First-principles data

formula, space group, case, functional, remark, result
tetragonal NbAs, "I41md, tetragonal", "free-standing (001) slab, 4.12 nm thick,, asymmetric slab of 28 atomic layers, Nb-terminated top surface, T = 300 K, transport along the lower-conductivity in-plane <100> direction", PBEsol on rescaled r2SCAN geometries, not checked against measurements, G_ball/W (ΔE_F = -0.2 eV) 16.3 G₀/nm; G_ball/W (ΔE_F = -0.1 eV) 13.8 G₀/nm; G_ball/W (ΔE_F = +0.1 eV) 7.54 G₀/nm; G_ball/W (ΔE_F = +0.2 eV) 8.62 G₀/nm
trigonal Al3Pt2, "P-3m1, trigonal", "free-standing (01-12) slab, 1.48 nm thick,, 21-atomic-layer film with current flowing along [2-1-10] at 300 K", PBEsol on rescaled r2SCAN geometries, not checked against measurements, "ballistic Landauer conductance per width 9.77 G₀/nm; ballistic conductance per unit cross-sectional area 0.512 ×10¹⁵ S/m²; ballistic conductance per unit area relative to bulk 1.06; conductivity ratio σ/σ_bulk assuming equal, constant relaxation times 0.732"
Cu2Al3, P-3m1, "free-standing 1.23 nm thick (11-20) film, 6 atomic layers, 300 K, current along [0001]", r²SCAN, not checked against measurements, "ballistic Landauer conductance per width 8.00 G₀/nm; ballistic conductance per unit cross-sectional area 0.504 ×10¹⁵ S/m²; ballistic conductance per unit area relative to bulk 0.949; conductivity ratio σ/σ_bulk assuming equal, constant relaxation times 0.791"
orthorhombic PdSi, "Pnma, orthorhombic", "free-standing (010) slab, 1.21 nm thick,, 7-atomic-layer film with current flowing along [001] at 300 K", PBEsol + non-self-consistent spin-orbit coupling on rescaled r2SCAN geometries, not checked against measurements, "ballistic Landauer conductance per width 5.72 G₀/nm; ballistic conductance per unit cross-sectional area 0.369 ×10¹⁵ S/m²; ballistic conductance per unit area relative to bulk 0.799; conductivity ratio σ/σ_bulk assuming equal, constant relaxation times 0.458"
AuAl2, Fm-3m, "free-standing 1.49 nm thick (110) film, 7 atomic layers, 300 K, current along [001]", RPBE on rescaled r2SCAN geometries, not checked against measurements, "ballistic Landauer conductance per width 12.2 G₀/nm; ballistic conductance per unit cross-sectional area 0.624 ×10¹⁵ S/m²; ballistic conductance per unit area relative to bulk 0.859; conductivity ratio σ/σ_bulk assuming equal, constant relaxation times 0.591"
Al3Hf, I4/mmm, "free-standing 1.11 nm thick (001) film, D022 structure, 5 atomic layers, both faces Al-terminated, 300 K, current along [110]", PBEsol + non-self-consistent spin-orbit coupling on rescaled r2SCAN geometries, not checked against measurements, G_ball/W (ΔE_F = -0.2 eV) 6.12 G₀/nm; G_ball/W (ΔE_F = -0.1 eV) 6.20 G₀/nm; G_ball/W (ΔE_F = +0.1 eV) 6.54 G₀/nm; G_ball/W (ΔE_F = +0.2 eV) 5.47 G₀/nm
tetragonal Al3Ru2, "I4/mmm, tetragonal", "free-standing (001) slab, 1.43 nm thick,, 10 atomic planes, Al termination top and bottom, bulk-truncated d_12(Al–Ru) = 1.26 Å, 300 K, I ∥ [110]", r²SCAN, not checked against measurements, G_ball/W (ΔE_F = -0.2 eV) 10.1 G₀/nm; G_ball/W (ΔE_F = -0.1 eV) 9.47 G₀/nm; G_ball/W (ΔE_F = +0.1 eV) 8.43 G₀/nm; G_ball/W (ΔE_F = +0.2 eV) 7.92 G₀/nm
OsAl, Pm-3m, "free-standing 1.95 nm thick (100) film, 13 atomic layers, both faces Al-terminated, 300 K, current along [011]", PBEsol on rescaled r2SCAN geometries, not checked against measurements, G_ball/W (ΔE_F = -0.2 eV) 29.0 G₀/nm; G_ball/W (ΔE_F = -0.1 eV) 28.4 G₀/nm; G_ball/W (ΔE_F = +0.1 eV) 25.1 G₀/nm; G_ball/W (ΔE_F = +0.2 eV) 22.1 G₀/nm
orthorhombic RhSi, "Pnma, orthorhombic", "free-standing (001) slab, 1.28 nm thick,, 16 atomic planes, Si termination top and bottom, bulk-truncated d_12(Si–Rh) = 0.93 Å, 300 K, I ∥ [010]", RPBE on rescaled r2SCAN geometries, not checked against measurements, "ballistic Landauer conductance per width 8.39 G₀/nm; ballistic conductance per unit cross-sectional area 0.504 ×10¹⁵ S/m²; ballistic conductance per unit area relative to bulk 1.38; conductivity ratio σ/σ_bulk assuming equal, constant relaxation times 1.26"
hexagonal TaSi2, "P6222, hexagonal", "free-standing (0001) slab, 1.75 nm thick,, 8-atomic-layer film with current flowing along [11-20] at 300 K", PBEsol on rescaled r2SCAN geometries, not checked against measurements, G_ball/W (ΔE_F = -0.2 eV) 10.1 G₀/nm; G_ball/W (ΔE_F = -0.1 eV) 11.3 G₀/nm; G_ball/W (ΔE_F = +0.1 eV) 10.8 G₀/nm; G_ball/W (ΔE_F = +0.2 eV) 10.9 G₀/nm
Pd2Al3, P-3m1, "free-standing 0.63 nm thick (11-20) film, 3 atomic layers, 300 K, current along [1-100]", PBEsol on rescaled r2SCAN geometries, not checked against measurements, G_ball/W (ΔE_F = -0.2 eV) 5.92 G₀/nm; G_ball/W (ΔE_F = -0.1 eV) 5.91 G₀/nm; G_ball/W (ΔE_F = +0.1 eV) 5.42 G₀/nm; G_ball/W (ΔE_F = +0.2 eV) 4.84 G₀/nm
cubic Cu, "Fm-3m, cubic", "free-standing (110) slab, 1.14 nm thick,, slab of 9 atomic layers, ordered F adlayer (5.5 atoms/nm²) on the top surface, 300 K, transport along [1-10]", r²SCAN, not checked against measurements, "ballistic Landauer conductance per width 13.4 G₀/nm; ballistic conductance per unit cross-sectional area 0.914 ×10¹⁵ S/m²; ballistic conductance per unit area relative to bulk 0.778; conductivity ratio σ/σ_bulk assuming equal, constant relaxation times 0.594; ballistic conductance relative to the clean film along the same crystal direction 0.781"
HfN, Fm-3m, "free-standing 1.8 nm thick (100) film, 8 atomic layers, 300 K, current along [001]", PBEsol on rescaled r2SCAN geometries, not checked against measurements, "ballistic Landauer conductance per width 21.3 G₀/nm; ballistic conductance per unit cross-sectional area 0.919 ×10¹⁵ S/m²; ballistic conductance per unit area relative to bulk 0.853; conductivity ratio σ/σ_bulk assuming equal, constant relaxation times 0.758"
cubic CoSi, "P213, cubic", "free-standing (100) slab, 3.07 nm thick,, 56 atomic layers, both surfaces Co/Si-terminated and cut 1.32 Å above the next Co/Si plane, T = 300 K, transport along the lower-conductivity in-plane <100> direction", r²SCAN, "not checked against measurements; magnetic here, unlike the bulk, perhaps spuriously; functionals differ widely on its moments", G_ball/W (ΔE_F = -0.2 eV) 8.57 G₀/nm; G_ball/W (ΔE_F = -0.1 eV) 5.33 G₀/nm; G_ball/W (ΔE_F = +0.1 eV) 4.87 G₀/nm; G_ball/W (ΔE_F = +0.2 eV) 5.73 G₀/nm
cubic ScAl2, "Fd-3m, cubic", "free-standing (110) slab, 1.16 nm thick,, 9 atomic layers thick, Al-terminated top and bottom, current in the [1-10] direction at 300 K", PBEsol on rescaled r2SCAN geometries, not checked against measurements, "ballistic Landauer conductance per width 6.62 G₀/nm; ballistic conductance per unit cross-sectional area 0.445 ×10¹⁵ S/m²; ballistic conductance per unit area relative to bulk 0.816; conductivity ratio σ/σ_bulk assuming equal, constant relaxation times 0.730"
cubic Au, "Fm-3m, cubic", "free-standing (111) slab, 1.19 nm thick,, slab of 5 atomic layers, ordered O adlayer (6.8 atoms/nm²) on the top surface, 300 K, transport along [10-1]", RPBE on rescaled r2SCAN geometries, not checked against measurements; partly reconstructed from the ideal cut, G_ball/W (ΔE_F = -0.2 eV) 9.26 G₀/nm; G_ball/W (ΔE_F = -0.1 eV) 9.10 G₀/nm; G_ball/W (ΔE_F = +0.1 eV) 8.85 G₀/nm; G_ball/W (ΔE_F = +0.2 eV) 8.90 G₀/nm
tetragonal W2N, "I41/amd, tetragonal", "free-standing (101) slab, 0.38 nm thick,, 6-atomic-layer slab, W-terminated on both sides, each cut 0.94 Å above the next N/W layer, transport along [1-1-1] at 300 K", r²SCAN, not checked against measurements, G_ball/W (ΔE_F = -0.2 eV) 4.84 G₀/nm; G_ball/W (ΔE_F = -0.1 eV) 4.81 G₀/nm; G_ball/W (ΔE_F = +0.1 eV) 4.71 G₀/nm; G_ball/W (ΔE_F = +0.2 eV) 4.79 G₀/nm
NbSi2, P6222, "free-standing 1.2 nm thick (10-10) film, 17 atomic layers, both faces Si-terminated and cut 0.66 Å above the next Si layer, 300 K, current along [1-210]", RPBE on rescaled r2SCAN geometries, not checked against measurements, "ballistic Landauer conductance per width 3.53 G₀/nm; ballistic conductance per unit cross-sectional area 0.226 ×10¹⁵ S/m²; ballistic conductance per unit area relative to bulk 0.638; conductivity ratio σ/σ_bulk assuming equal, constant relaxation times 0.310"
tetragonal Ta2Si, "I4/mcm, tetragonal", "free-standing (101) slab, 0.39 nm thick,, 6 atomic planes, Ta termination top and bottom, bulk-truncated d_12(Ta–Si) = 0.34 Å, 300 K, I ∥ [1-1-1]", r²SCAN, not checked against measurements, "ballistic Landauer conductance per width 2.34 G₀/nm; ballistic conductance per unit cross-sectional area 0.463 ×10¹⁵ S/m²; ballistic conductance per unit area relative to bulk 1.01; conductivity ratio σ/σ_bulk assuming equal, constant relaxation times 0.697"
Ti, P63/mmc, "free-standing 0.23 nm thick (0001) film, 1 atomic layer, 300 K, current along [1-100]", RPBE on rescaled r2SCAN geometries, not checked against measurements, "ballistic Landauer conductance per width 5.16 G₀/nm; ballistic conductance per unit cross-sectional area 1.71 ×10¹⁵ S/m²; ballistic conductance per unit area relative to bulk 2.84; conductivity ratio σ/σ_bulk assuming equal, constant relaxation times 4.07; relative contribution of the majority spin channel to the total ballistic conductance 78 %"
tetragonal TaP, "I41md, tetragonal", "free-standing (001) slab, 1.14 nm thick,, 8 atomic layers thick, inequivalent surfaces, Ta-terminated top covered by an ordered chlorine overlayer at 9 atoms nm⁻², T = 300 K, current ∥ the less conductive in-plane ⟨100⟩ axis", PBEsol + non-self-consistent spin-orbit coupling on rescaled r2SCAN geometries, not checked against measurements, "ballistic Landauer conductance per width 3.72 G₀/nm; ballistic conductance per unit cross-sectional area 0.254 ×10¹⁵ S/m²; ballistic conductance per unit area relative to bulk 7.11; conductivity ratio σ/σ_bulk assuming equal, constant relaxation times 5.62"
cubic Nb, "Im-3m, cubic", "free-standing (110) slab, 0.7 nm thick,, slab of 3 atomic layers, ordered N adlayer (6.4 atoms/nm²) on the top surface, 300 K, transport along [1-1-1]", PBEsol on rescaled r2SCAN geometries, not checked against measurements, G_ball/W (ΔE_F = -0.2 eV) 8.79 G₀/nm; G_ball/W (ΔE_F = -0.1 eV) 9.14 G₀/nm; G_ball/W (ΔE_F = +0.1 eV) 9.19 G₀/nm; G_ball/W (ΔE_F = +0.2 eV) 9.85 G₀/nm
tetragonal TaAs, "I41md, tetragonal", "free-standing (001) slab, 1.17 nm thick,, 8-atomic-layer asymmetric slab, ordered H adsorption on the Ta-terminated top side at 8.4 × 10¹⁴ atoms/cm², 300 K, conduction along the high-conductance in-plane <100> axis", r²SCAN, not checked against measurements, "ballistic Landauer conductance per width 6.63 G₀/nm; ballistic conductance per unit cross-sectional area 0.438 ×10¹⁵ S/m²; ballistic conductance per unit area relative to bulk 10.7; conductivity ratio σ/σ_bulk assuming equal, constant relaxation times 8.51"
OsSi, Pm-3m, "free-standing 0.21 nm thick (110) film, 1 atomic layer, 300 K, current along [1-10]", RPBE on rescaled r2SCAN geometries, not checked against measurements, "ballistic Landauer conductance per width 4.02 G₀/nm; ballistic conductance per unit cross-sectional area 1.48 ×10¹⁵ S/m²; ballistic conductance per unit area relative to bulk 3.09; conductivity ratio σ/σ_bulk assuming equal, constant relaxation times 2.80; relative contribution of the majority spin channel to the total ballistic conductance 44 %"
hexagonal MoP, "P-6m2, hexagonal", "free-standing (11-20) slab, 0.65 nm thick,, slab of 4 atomic layers, ordered F adlayer (5.6 atoms/nm²) on the top surface, 300 K, transport along [0001]", RPBE on rescaled r2SCAN geometries, not checked against measurements; very sensitive to the Fermi level, "ballistic Landauer conductance per width 5.91 G₀/nm; ballistic conductance per unit cross-sectional area 0.703 ×10¹⁵ S/m²; ballistic conductance per unit area relative to bulk 0.954; conductivity ratio σ/σ_bulk assuming equal, constant relaxation times 0.600; ballistic conductance relative to the clean film along the same crystal direction 1.09"
hexagonal WC, "P-6m2, hexagonal", "free-standing (0001) slab, 0.71 nm thick,, conduction along [11-20] at 300 K, ordered array of 6.8 chlorine adatoms per nm² on the upper face of 5 atomic layers ending in tungsten on both sides", r²SCAN, not checked against measurements; the adsorbed atoms are so close that they probably repel and overlap, "ballistic Landauer conductance per width 4.73 G₀/nm; ballistic conductance per unit cross-sectional area 0.516 ×10¹⁵ S/m²; ballistic conductance per unit area relative to bulk 1.95; conductivity ratio σ/σ_bulk assuming equal, constant relaxation times 1.22; ballistic conductance relative to the clean film along the same crystal direction 0.997"
cubic AlNb3, "Pm-3n, cubic", "free-standing (111) slab, 1.09 nm thick,, 15 atomic layers thick, Al-terminated top and bottom, current in the [10-1] direction at 300 K", PBEsol + non-self-consistent spin-orbit coupling on rescaled r2SCAN geometries, not checked against measurements, G_ball/W (ΔE_F = -0.2 eV) 3.86 G₀/nm; G_ball/W (ΔE_F = -0.1 eV) 3.61 G₀/nm; G_ball/W (ΔE_F = +0.1 eV) 2.47 G₀/nm; G_ball/W (ΔE_F = +0.2 eV) 2.47 G₀/nm
cubic Ag, "Fm-3m, cubic", "free-standing (111) slab, 1.19 nm thick,, slab of 5 atomic layers, ordered N adlayer (6.9 atoms/nm²) on the top surface, 300 K, transport along [1-21]", PBEsol on rescaled r2SCAN geometries, not checked against measurements; functionals differ widely on its moments, G_ball/W (ΔE_F = -0.2 eV) 10.2 G₀/nm; G_ball/W (ΔE_F = -0.1 eV) 10.1 G₀/nm; G_ball/W (ΔE_F = +0.1 eV) 7.92 G₀/nm; G_ball/W (ΔE_F = +0.2 eV) 8.45 G₀/nm
hexagonal Ru, "P63/mmc, hexagonal", "free-standing (10-10) slab, 1.17 nm thick,, 10 atomic planes, Ru termination top and bottom with bulk-truncated d_12 = 0.78 Å, ordered Cl adsorption on the top side, coverage 8.7 atoms/nm², 300 K, I ∥ [0001]", r²SCAN, "not checked against measurements; magnetic here, unlike the bulk, perhaps spuriously; functionals differ widely on its moments; the adsorbed atoms are so close that they probably repel and overlap", G_ball/W (ΔE_F = -0.2 eV) 14.3 G₀/nm; G_ball/W (ΔE_F = -0.1 eV) 13.8 G₀/nm; G_ball/W (ΔE_F = +0.1 eV) 12.9 G₀/nm; G_ball/W (ΔE_F = +0.2 eV) 14.7 G₀/nm
cubic Pt, "Fm-3m, cubic", "free-standing (111) slab, 0.68 nm thick,, slab of 3 atomic layers, ordered F adlayer (7.5 atoms/nm²) on the top surface, 300 K, transport along [1-21]", r2SCAN on rescaled PBEsol geometries, not checked against measurements, "ballistic Landauer conductance per width 13.9 G₀/nm; ballistic conductance per unit cross-sectional area 1.58 ×10¹⁵ S/m²; ballistic conductance per unit area relative to bulk 0.768; conductivity ratio σ/σ_bulk assuming equal, constant relaxation times 0.646; ballistic conductance relative to the clean film along the same crystal direction 0.925"
tetragonal Pt2Si, "I4/mmm, tetragonal", "free-standing (101) slab, 1.65 nm thick,, 15 atomic planes, Pt termination top and bottom, bulk-truncated d_12(Pt–Si) = 0.82 Å, 300 K, I ∥ [010]", PBEsol + non-self-consistent spin-orbit coupling on rescaled r2SCAN geometries, not checked against measurements, "ballistic Landauer conductance per width 9.55 G₀/nm; ballistic conductance per unit cross-sectional area 0.451 ×10¹⁵ S/m²; ballistic conductance per unit area relative to bulk 0.939; conductivity ratio σ/σ_bulk assuming equal, constant relaxation times 0.707"
VSi2, P6222, "free-standing 1.9 nm thick (0001) film, 9 atomic layers, 300 K, current along [10-10]", r²SCAN, "not checked against measurements; magnetic here, unlike the bulk, perhaps spuriously", G_ball/W (ΔE_F = -0.2 eV) 6.58 G₀/nm; G_ball/W (ΔE_F = -0.1 eV) 6.67 G₀/nm; G_ball/W (ΔE_F = +0.1 eV) 6.25 G₀/nm; G_ball/W (ΔE_F = +0.2 eV) 7.80 G₀/nm